DFT results

According to r2SCAN, an In atom (neighbours O at 2.09, 2.18, 2.20, 2.22, 2.24 and 2.25 Å; nearest metal Zn at 2.79 Å) in amorphous InZnO_x (In/Zn = 1/5) (undefected host, quenched structure no. 1) (remark: not checked against measurements; a learned potential made the glass) has an initial-state In 1s binding-energy shift (relative to its element's mean in the defect-free film) of -0.31 eV.
According to r2SCAN, an In atom (neighbours O at 2.09, 2.17, 2.19, 2.20 and 2.20 Å; nearest metal Zn at 2.89 Å; 2.5 Å from the defect) at an O vacancy (charge +2; the missing O was bonded to 2 In and 1 Ga; nearest metals Ga at 2.4 Å, In at 2.5 Å, In at 2.5 Å, Ga at 3.0 Å and Zn at 3.1 Å) in amorphous InGaZnO4 (remark: not checked against measurements; a learned potential made the glass; without the cell's charged background, about 0.2 eV higher per unit of positive charge; with the core hole its sign may differ) has an initial-state In 1s binding-energy shift (relative to its element's mean in the defect-free film) of 0.49 eV and an initial-state In 1s binding-energy shift (relative to the same atom without the defect) of 0.55 eV.
According to r2SCAN, an In atom (bonded to 6 O; 3.91 Å from the defect) at an O vacancy holding one H (charge +1; as H on metal; the missing O was bonded to 1 In and 3 Zn; nearest metals Zn at 1.8 Å, In at 2.1 Å, Zn at 2.4 Å, Zn at 2.4 Å and In at 3.6 Å) in amorphous InGaZnO_x (In/Ga/Zn molar ratio 5/1/6) (remark: not checked against measurements; a learned potential made the glass; without the cell's charged background, about 0.2 eV higher per unit of positive charge; with the core hole its sign may differ) has an initial-state In 1s binding-energy shift (relative to its element's mean in the defect-free film) of -0.50 eV and an initial-state In 1s binding-energy shift (relative to the same atom without the defect) of -0.02 eV.
At the r2SCAN level, an In atom (bonded to 4 O and 1 H; to 5 O without the defect; 1.92 Å from the defect) at an O vacancy holding one H (charge +1; as H on metal; the missing O was bonded to 1 In, 2 Ga and 1 Zn; nearest metals Ga at 1.8 Å, Ga at 2.1 Å, In at 2.2 Å, Zn at 2.4 Å and Zn at 3.6 Å) in amorphous InGaZnO_x (In/Ga/Zn molar ratio 1/2/1) (remark: not checked against measurements; a learned potential made the glass; without the cell's charged background, about 0.2 eV higher per unit of positive charge; with the core hole its sign may differ) shows an initial-state In 1s binding-energy shift (relative to its element's mean in the defect-free film) of 0.17 eV and an initial-state In 1s binding-energy shift (relative to the same atom without the defect) of 0.56 eV.
At the r2SCAN level, an In atom (bonded to 6 O; 3.57 Å from the defect) at an O vacancy (charge +2; the missing O was bonded to 2 In and 1 Zn; nearest metals Zn at 2.1 Å, In at 2.2 Å, In at 2.3 Å, In at 3.3 Å and Zn at 3.5 Å) in amorphous In-Ga-Zn oxide (In:Ga:Zn = 2:1:3) (remark: not checked against measurements; a learned potential made the glass; without the cell's charged background, about 0.2 eV higher per unit of positive charge; with the core hole its sign may differ) shows an initial-state In 1s binding-energy shift (relative to its element's mean in the defect-free film) of 0.14 eV and an initial-state In 1s binding-energy shift (relative to the same atom without the defect) of 0.04 eV.
According to r2SCAN, an In atom (bonded to 6 O; 2.66 Å from the defect) at an O vacancy holding two H (charge +2; as one H on metal and a hydroxyl; the missing O was bonded to 3 In; nearest metals In at 1.9 Å, In at 2.1 Å, In at 2.3 Å, In at 3.1 Å and Ga at 3.3 Å) in amorphous InGaZnO_x (In/Ga/Zn molar ratio 2/1/1) (remark: not checked against measurements; a learned potential made the glass; without the cell's charged background, about 0.2 eV higher per unit of positive charge; with the core hole its sign may differ) has an initial-state In 1s binding-energy shift (relative to its element's mean in the defect-free film) of 0.58 eV and an initial-state In 1s binding-energy shift (relative to the same atom without the defect) of 0.19 eV.
According to r2SCAN, an In atom (bonded to 6 O; 3.54 Å from the defect) at an O vacancy holding one H (charge +1; as H on metal; the missing O was bonded to 2 In and 1 Ga; nearest metals In at 2.0 Å, In at 2.2 Å, Ga at 2.9 Å, In at 3.3 Å and In at 3.9 Å) in amorphous InGaZnO_x (In/Ga/Zn molar ratio 4/1/1) (remark: not checked against measurements; a learned potential made the glass; includes a lasting rearrangement of the glass; without the cell's charged background, about 0.2 eV higher per unit of positive charge; with the core hole its sign may differ) has an initial-state In 1s binding-energy shift (relative to its element's mean in the defect-free film) of 0.16 eV and an initial-state In 1s binding-energy shift (relative to the same atom without the defect) of 0.11 eV.
According to r2SCAN, an In atom (bonded to 5 O; 3.75 Å from the defect) at interstitial H (charge -1; as a hydroxyl; nearest metals In at 2.6 Å, In at 2.7 Å, In at 2.9 Å, In at 2.9 Å and Ga at 3.2 Å) in amorphous InGaZnO_x (In/Ga/Zn molar ratio 3/2/1) (remark: not checked against measurements; a learned potential made the glass; it may ionize in a larger cell; metals trap two of the electrons, and in HSE06 such forms are almost never as stable as charge +1; without the cell's charged background, about 0.2 eV higher per unit of positive charge; with the core hole its sign may differ) has an initial-state In 1s binding-energy shift (relative to its element's mean in the defect-free film) of -0.16 eV and an initial-state In 1s binding-energy shift (relative to the same atom without the defect) of -0.09 eV.